Calculated properties

With HSE06-D3//r2SCAN+rVV10, we obtain for SiH3(NMe2) adsorbed on dried amorphous SiO2, with strained, exposed Si and 1.4 free OH per nm² (intact molecule, surface coverage 0.69 nm^-2) (remark: the same calculation in r2SCAN+rVV10 missed its lab check; one small patch, and a learned potential made the glass; the surface is metastable, as it has a lower form; at best metastable, as a reacted form is lower in r2SCAN+rVV10) an adsorption energy, negative when adsorption is favourable of -1.78 eV.